Computed values

According to DFT-r2SCAN, an O atom (bonded to 1 In and 2 Ga; 3.38 Å from the defect) at interstitial H (charge -1; as H on metal; nearest metals In at 1.8 Å, Ga at 2.7 Å, In at 2.9 Å, Ga at 3.3 Å and Ga at 3.7 Å) in a-InGaZnO (In:Ga:Zn = 2:2:1) (remark: not checked against measurements; a learned potential made the glass; usually not the lowest form at this charge; includes a lasting rearrangement of the glass; without the cell's charged background, about 0.2 eV higher per unit of positive charge; with the core hole its sign may differ) has an O 1s binding energy shift in the initial-state approximation, relative to the O mean in the pristine film of -0.21 eV and an O 1s binding energy shift in the initial-state approximation, relative to the same atom without the defect of -0.03 eV. At the DFT-r2SCAN level, an O atom (bonded to 2 Ga and 1 Zn; 2.99 Å from the defect) at an O vacancy holding one H (charge -1; as H on metal; the missing O was bonded to 2 In and 2 Zn; nearest metals Zn at 2.0 Å, In at 2.3 Å, In at 2.4 Å, Ga at 2.5 Å and Zn at 2.6 Å) in amorphous In-Ga-Zn oxide (In:Ga:Zn = 3:1:1) (remark: not checked against measurements; a learned potential made the glass; it may ionize in a larger cell; metals trap two of the electrons, and in HSE06 such forms are almost never as stable as charge +1; without the cell's charged background, about 0.2 eV higher per unit of positive charge; with the core hole its sign may differ) shows an O 1s binding energy shift in the initial-state approximation, relative to the O mean in the pristine film of 0.03 eV and an O 1s binding energy shift in the initial-state approximation, relative to the same atom without the defect of -0.13 eV. At the DFT-r2SCAN level, an O atom (neighbours Ga at 1.86 Å (which has 4 O), Ga at 1.90 Å (5 O), Ga at 1.90 Å (5 O); 2.41 Å from the defect) at interstitial H (charge -1; as H on metal; nearest metals Ga at 1.5 Å, Ga at 1.8 Å, Ga at 3.0 Å, Ga at 3.1 Å and Ga at 3.2 Å) in amorphous Ga-Zn oxide (Ga:Zn = 5:1) (remark: not checked against measurements; a learned potential made the glass; usually not the lowest form at this charge; without the cell's charged background, about 0.2 eV higher per unit of positive charge; with the core hole its sign may differ) shows an O 1s binding energy shift in the initial-state approximation, relative to the O mean in the pristine film of -0.58 eV and an O 1s binding energy shift in the initial-state approximation, relative to the same atom without the defect of -0.85 eV. At the DFT-r2SCAN level, an O atom (bonded to 1 In and 3 Zn; 3.93 Å from the defect) at interstitial H (charge +1; as a hydroxyl; nearest metals Ga at 2.5 Å, Zn at 2.5 Å, Zn at 2.7 Å, Ga at 2.8 Å and Ga at 3.0 Å) in amorphous InGaZnO4 (remark: not checked against measurements; a learned potential made the glass; includes a lasting rearrangement of the glass; without the cell's charged background, about 0.2 eV higher per unit of positive charge; with the core hole its sign may differ) shows an O 1s binding energy shift in the initial-state approximation, relative to the O mean in the pristine film of -0.04 eV and an O 1s binding energy shift in the initial-state approximation, relative to the same atom without the defect of 0.06 eV. At the DFT-r2SCAN level, an O atom (bonded to 4 In; 3.09 Å from the defect) at an O vacancy holding one H (charge -1; as H on metal; the missing O was bonded to 3 In; nearest metals In at 1.8 Å, In at 1.9 Å, In at 2.2 Å, In at 3.5 Å and In at 3.5 Å) in amorphous In2O3 (remark: not checked against measurements; a learned potential made the glass; it may ionize in a larger cell; metals trap two of the electrons, and in HSE06 such forms are almost never as stable as charge +1; without the cell's charged background, about 0.2 eV higher per unit of positive charge; with the core hole its sign may differ) shows an O 1s binding energy shift in the initial-state approximation, relative to the O mean in the pristine film of 0.21 eV and an O 1s binding energy shift in the initial-state approximation, relative to the same atom without the defect of 0.14 eV. According to DFT-r2SCAN, an O atom (bonded to 3 In and 1 Zn; 2.90 Å from the defect) at an O vacancy (charge +2; the missing O was bonded to 3 In and 1 Zn; nearest metals In at 2.1 Å, Zn at 2.1 Å, In at 2.3 Å, In at 2.7 Å and In at 3.3 Å) in a-InGaZnO (In:Ga:Zn = 2:1:2) (remark: not checked against measurements; a learned potential made the glass; without the cell's charged background, about 0.2 eV higher per unit of positive charge; with the core hole its sign may differ) has an O 1s binding energy shift in the initial-state approximation, relative to the O mean in the pristine film of 0.57 eV and an O 1s binding energy shift in the initial-state approximation, relative to the same atom without the defect of 0.46 eV. According to DFT-r2SCAN, an O atom (bonded to 2 In and 1 Zn; 2.89 Å from the defect) at interstitial H (charge +1; as a hydroxyl; nearest metals Zn at 2.6 Å, In at 2.7 Å, In at 2.7 Å, In at 2.9 Å and Zn at 2.9 Å) in amorphous In-Ga-Zn oxide (In:Ga:Zn = 5:1:6) (remark: not checked against measurements; a learned potential made the glass; without the cell's charged background, about 0.2 eV higher per unit of positive charge; with the core hole its sign may differ) has an O 1s binding energy shift in the initial-state approximation, relative to the O mean in the pristine film of -0.25 eV and an O 1s binding energy shift in the initial-state approximation, relative to the same atom without the defect of -0.01 eV. At the DFT-r2SCAN level, an O atom (bonded to 1 In, 2 Ga and 1 Zn; 3.19 Å from the defect) at an O vacancy holding one H (charge -1; as H on metal; the missing O was bonded to 1 In, 2 Ga and 1 Zn; nearest metals Ga at 1.8 Å, In at 2.0 Å, In at 2.2 Å, Zn at 2.5 Å and In at 3.2 Å) in amorphous In-Ga-Zn oxide (In:Ga:Zn = 1:2:1) (remark: not checked against measurements; a learned potential made the glass; the structure isn't a minimum in HSE06; metals trap two of the electrons, and in HSE06 such forms are almost never as stable as charge +1; without the cell's charged background, about 0.2 eV higher per unit of positive charge; with the core hole its sign may differ) shows an O 1s binding energy shift in the initial-state approximation, relative to the O mean in the pristine film of 0.26 eV and an O 1s binding energy shift in the initial-state approximation, relative to the same atom without the defect of 0.04 eV. At the DFT-r2SCAN level, an O atom (bonded to 3 In and 1 Zn; 3.13 Å from the defect) at an O vacancy holding one H (charge -1; as H on metal; the missing O was bonded to 1 In and 2 Ga; nearest metals Ga at 1.5 Å, Ga at 1.7 Å, In at 2.7 Å, Zn at 3.1 Å and In at 3.5 Å) in a-InGaZnO (In:Ga:Zn = 1:3:2) (remark: not checked against measurements; a learned potential made the glass; metals trap two of the electrons, and in HSE06 such forms are almost never as stable as charge +1; without the cell's charged background, about 0.2 eV higher per unit of positive charge; with the core hole its sign may differ) shows an O 1s binding energy shift in the initial-state approximation, relative to the O mean in the pristine film of -0.49 eV and an O 1s binding energy shift in the initial-state approximation, relative to the same atom without the defect of -0.38 eV. According to DFT-r2SCAN, an O atom (bonded to 1 Ga and 2 Zn; 3.18 Å from the defect) at interstitial H (charge -1; as a hydroxyl; nearest metals Zn at 2.3 Å, Zn at 2.4 Å, In at 2.5 Å, Ga at 2.6 Å and Ga at 2.8 Å) in a-InGaZnO (In:Ga:Zn = 1:1:2) (remark: not checked against measurements; a learned potential made the glass; it may ionize in a larger cell; metals trap two of the electrons, and in HSE06 such forms are almost never as stable as charge +1; without the cell's charged background, about 0.2 eV higher per unit of positive charge; with the core hole its sign may differ) has an O 1s binding energy shift in the initial-state approximation, relative to the O mean in the pristine film of -0.32 eV and an O 1s binding energy shift in the initial-state approximation, relative to the same atom without the defect of -0.30 eV. At the DFT-r2SCAN level, an O atom (neighbours Ga at 1.90 Å (which has 5 O), In at 2.10 Å (5 O), In at 2.20 Å (6 O), In at 2.32 Å (6 O)) in amorphous In-Ga oxide (In:Ga = 3:1) (defect-free, quenched sample 3) (remark: not checked against measurements; a learned potential made the glass) shows an O 1s binding energy shift in the initial-state approximation, relative to the O mean in the pristine film of 0.22 eV. At the DFT-r2SCAN level, an O atom (bonded to 1 In, 1 Ga and 1 Zn; 3.72 Å from the defect) at an O vacancy holding one H (charge -1; as H on metal; the missing O was bonded to 1 Ga and 2 Zn; nearest metals Zn at 1.6 Å, Zn at 1.7 Å, Zn at 2.1 Å, Zn at 2.2 Å and Zn at 3.3 Å) in a-InGaZnO (In:Ga:Zn = 1:1:4) (remark: not checked against measurements; a learned potential made the glass; it may ionize in a larger cell; metals trap two of the electrons, and in HSE06 such forms are almost never as stable as charge +1; includes a lasting rearrangement of the glass; without the cell's charged background, about 0.2 eV higher per unit of positive charge; with the core hole its sign may differ) shows an O 1s binding energy shift in the initial-state approximation, relative to the O mean in the pristine film of -0.16 eV and an O 1s binding energy shift in the initial-state approximation, relative to the same atom without the defect of 0.05 eV. At the DFT-r2SCAN level, an O atom (bonded to 2 In, 1 Ga and 1 Zn; 3.63 Å from the defect) at interstitial H (charge -1; as a hydroxyl; nearest metals Zn at 2.1 Å, Zn at 2.3 Å, Ga at 2.3 Å, In at 2.7 Å and In at 3.0 Å) in a-InGaZnO (In:Ga:Zn = 2:1:1) (remark: not checked against measurements; a learned potential made the glass; it may ionize in a larger cell; metals trap two of the electrons, and in HSE06 such forms are almost never as stable as charge +1; without the cell's charged background, about 0.2 eV higher per unit of positive charge; with the core hole its sign may differ) shows an O 1s binding energy shift in the initial-state approximation, relative to the O mean in the pristine film of 0.45 eV and an O 1s binding energy shift in the initial-state approximation, relative to the same atom without the defect of -0.33 eV. According to DFT-r2SCAN, an O atom (bonded to 3 In and 1 Zn; 3.50 Å from the defect) at interstitial H (charge -1; as a hydroxyl; nearest metals Zn at 2.5 Å, In at 2.6 Å, In at 2.7 Å, Zn at 2.8 Å and In at 2.8 Å) in amorphous In-Zn mixed oxide with a molar In-to-Zn ratio of 1:1 (remark: not checked against measurements; a learned potential made the glass; it may ionize in a larger cell; metals trap two of the electrons, and in HSE06 such forms are almost never as stable as charge +1; includes a lasting rearrangement of the glass; without the cell's charged background, about 0.2 eV higher per unit of positive charge; with the core hole its sign may differ) has an O 1s binding energy shift in the initial-state approximation, relative to the O mean in the pristine film of 0.08 eV and an O 1s binding energy shift in the initial-state approximation, relative to the same atom without the defect of -0.42 eV. According to DFT-r2SCAN, an O atom (bonded to 2 In and 1 Ga; 2.94 Å from the defect) at an O vacancy (charge +2; the missing O was bonded to 2 In, 1 Ga and 1 Zn; nearest metals Zn at 2.5 Å, In at 2.8 Å, Ga at 2.8 Å, In at 3.3 Å and In at 3.5 Å) in amorphous In-Ga-Zn oxide (In:Ga:Zn = 3:2:1) (remark: not checked against measurements; a learned potential made the glass; includes a lasting rearrangement of the glass; without the cell's charged background, about 0.2 eV higher per unit of positive charge; with the core hole its sign may differ) has an O 1s binding energy shift in the initial-state approximation, relative to the O mean in the pristine film of -0.28 eV and an O 1s binding energy shift in the initial-state approximation, relative to the same atom without the defect of 0.06 eV. According to DFT-r2SCAN, an O atom (bonded to 3 In and 1 Zn; 2.59 Å from the defect) at an O vacancy holding one H (charge +1; as H on metal; the missing O was bonded to 3 In; nearest metals In at 2.0 Å, In at 2.3 Å, In at 2.5 Å, Zn at 3.6 Å and In at 3.7 Å) in a-InGaZnO (In:Ga:Zn = 3:1:2) (remark: not checked against measurements; a learned potential made the glass; without the cell's charged background, about 0.2 eV higher per unit of positive charge; with the core hole its sign may differ) has an O 1s binding energy shift in the initial-state approximation, relative to the O mean in the pristine film of 0.10 eV and an O 1s binding energy shift in the initial-state approximation, relative to the same atom without the defect of 0.33 eV.